Calculated properties

1T-GeTe2 in P-3m1, (11-20)-oriented surface | r²SCAN+rVV10 | surface energy 0.1 J/m^2
ScAlO3 in R-3, (0001)-oriented surface | DFT (r2SCAN) | surface energy 1.7 J/m^2
Ge7Si25 in P1, (021) surface | DFT (r2SCAN) (remark: may be polar) | surface energy 1.6 J/m^2
Ti4V3Mn5 in Amm2, (1 0 1)-oriented surface | DFT (r2SCAN) | surface energy 2.4 J/m^2
V6RhCu in Pm-3, (211) surface | DFT (r2SCAN) | surface energy 2.9 J/m^2
Hg4Te3S in P-43m, (110) surface | DFT (r2SCAN) | surface energy 0.1 J/m^2
Ni2Ru in Immm, (015) surface | DFT (r2SCAN) | surface energy 2.4 J/m^2
Hf3CN2 in Immm, (1 0 3)-oriented surface | DFT (r2SCAN) | surface energy 1.8 J/m^2
PbZr2O2 in I4/mmm, (0 0 1)-oriented surface | DFT (r2SCAN) | surface energy 1.2 J/m^2
Sc2O3 in R-3c, (0001)-oriented surface | DFT (r2SCAN) | surface energy 1.7 J/m^2
Ag5Au3 in Cmmm, (010) surface | DFT (r2SCAN) | surface energy 1.1 J/m^2
Au2HgIn2Sn in R3m, (01-18)-oriented surface | DFT (r2SCAN) | surface energy 0.6 J/m^2
CaIn in Pm-3m, (2 2 1)-oriented surface | r²SCAN+rVV10 (remark: perhaps lowered by a distortion) | surface energy 0.9 J/m^2
CoRu3 in Cmmm, (1 1 0)-oriented surface | DFT (r2SCAN) | surface energy 2.4 J/m^2
Sr5Ta2O10 in Cmc2_1, (1 1 1)-oriented surface | DFT (r2SCAN) (remark: perhaps lowered by a distortion) | surface energy 0.9 J/m^2
CaNi2Zn3 in P6/mmm, (20-21)-oriented surface, no spin | DFT (r2SCAN) | surface energy 1.4 J/m^2
La2InGe2 in P4/mbm, (2 2 1)-oriented surface | r²SCAN+rVV10 | surface energy 1.1 J/m^2
Rb2KAlF6 in Fm-3m, (1 1 0)-oriented surface | DFT (r2SCAN) | surface energy 0.4 J/m^2
Zr5CSb3 in P63/mcm, (21-30) surface | DFT (r2SCAN) | surface energy 1.2 J/m^2
HfN in P6_3/mmc, (10-10)-oriented surface | DFT (r2SCAN) | surface energy 2.1 J/m^2
Tl2B12H12 in Fm-3, (1 1 1)-oriented surface | r²SCAN+rVV10 | surface energy 0.1 J/m^2
Zr3SiO8 in I-42m, (1 1 2)-oriented surface | DFT (LDA) | surface energy 1.7 J/m^2
MnGe2Se4 in Pnma, (2 1 1)-oriented surface | DFT (r2SCAN) (remark: may be polar) | surface energy 0.3 J/m^2
Nb2NiSi2 in P4/mbm, (1 1 1)-oriented surface, no spin | DFT (r2SCAN) | surface energy 2.1 J/m^2
ScCu6Si2 in P4/mmm, (1 1 1)-oriented surface | DFT (r2SCAN) | surface energy 1.6 J/m^2
Sr4CaSi3 in I4/mcm, (1 0 3)-oriented surface | DFT (r2SCAN) | surface energy 0.8 J/m^2
melilite-type Sr2ZnGe2O7, (2 0 1)-oriented surface | r²SCAN+rVV10 (remark: perhaps lowered by a distortion) | surface energy 1.1 J/m^2
BiSb3Te6 in R-3m, (0001)-oriented surface | r²SCAN+rVV10 | surface energy 0.2 J/m^2
Ni6ZnSb in P-6m2, (11-20)-oriented surface | DFT (r2SCAN) | surface energy 1.7 J/m^2
Cu3Mg2AsO6 in R-3c, (11-20) surface | DFT (r2SCAN) | surface energy 1.0 J/m^2
Na2TiNbSi2O8(PO4) in Cc, (1 0 0)-oriented surface | DFT (r2SCAN) | surface energy 0.9 J/m^2
Ho4RhIn in F-43m, (5 1 1)-oriented surface | DFT (r2SCAN) | surface energy 1.3 J/m^2